{"formula": "short-circuited Mo(110)/Pca2_1-Hf0.5Zr0.5O2(001)/Mo(110) heterostructure", "case": "t = 8 cation layers, ordered alloy, bcc Mo strained to film, monodomain, abrupt interfaces, P = 0 for cubic fluorite, +1/2 F per outermost cation at top interface, P up (toward top)", "xc": "r2SCAN+rVV10", "remark": "not checked against measurements", "shift of the top interface's electron barrier from the stoichiometric interface's [eV]": 0.34}
{"formula": "short-circuited TiN(111)/Hf0.5Zr0.5O2(001)/TiN(111) capacitor with a polar Pca2_1 film and Ti-terminated electrodes", "case": "8 cation planes thick, ordered alloy, rock-salt TiN strained to fit the film, abrupt single-domain model, polarization counted from cubic fluorite, with Ti in place of all the outermost cations at its top interface, polarized toward the top interface", "xc": "RPBE on r2SCAN+rVV10 geometries", "remark": "not checked against measurements; sensitive to spin; the film became distorted at an interface; the reference film became distorted at an interface", "shift of the top interface's electron barrier from the stoichiometric interface's [eV]": 0.12}
{"formula": "P4mm BaTiO3(001) slab between two RuO2-terminated SrRuO3(001) electrodes held at the same potential", "case": "17 cation planes thick, ending in BaO, cubic perovskite SrRuO3 strained to fit the film, abrupt single-domain model, with Pb in place of all the outermost cations at its top interface, polarized toward the top interface", "xc": "LDA on r2SCAN+rVV10 geometries", "remark": "not checked against measurements; sensitive to spin; a band edge may be pinned at the Fermi level; sensitive to spin in the reference capacitor", "shift of the top interface's electron barrier from the stoichiometric interface's [eV]": 0.04}
{"formula": "a shorted capacitor of polar (Pca21) Hf0.5Zr0.5O2 (001) between W(110) electrodes", "case": "8 cation planes thick, ordered alloy, bcc W strained to fit the film, abrupt single-domain model, polarization counted from cubic fluorite, with 1 O added for each outermost cation at its top interface, polarized toward the top interface", "xc": "LDA on r2SCAN+rVV10 geometries", "remark": "not checked against measurements", "shift of the top interface's electron barrier from the stoichiometric interface's [eV]": -0.39}
{"formula": "a shorted capacitor of polar (Pca21) Hf0.5Zr0.5O2 (111) between Ru(0001) electrodes", "case": "6 cation planes thick, ordered alloy, hcp Ru strained to fit the film, abrupt single-domain model, polarization counted from cubic fluorite, with Y in place of all the outermost cations and 1/2 O removed for each outermost cation at its top interface, polarized toward the top interface", "xc": "r2SCAN+rVV10", "remark": "not checked against measurements", "shift of the top interface's electron barrier from the stoichiometric interface's [eV]": 0.03}
{"formula": "short-circuited metal-insulator-metal stack (metal: Pt(111), insulator: wurtzite Al0.67Sc0.33N(0001))", "case": "8 cation planes thick, ordered alloy with zigzag chains of the rarer cation, fcc Pt strained to fit the film, abrupt single-domain model, with 1/3 N added for each outermost cation at its top interface, polarized away from the top interface", "xc": "RPBE on r2SCAN+rVV10 geometries", "remark": "not checked against measurements", "shift of the top interface's electron barrier from the stoichiometric interface's [eV]": 0.36}